Computed values

Task: estimate the hybrid DFT (HSE06) result for gold on the mercury site in HgCu2GeSe2Te2 [No. 5] (on 1 of 4 sublattice sites).
Answer: energy of substitution 0.92 eV

Q: What does hybrid DFT (HSE06) give for antimony on the arsenic site (site 3 of 3) in Ni3CoY2As4 [No. 21] (on 1 of 12 sublattice sites)?
A: The energy of substitution is 0.63 eV.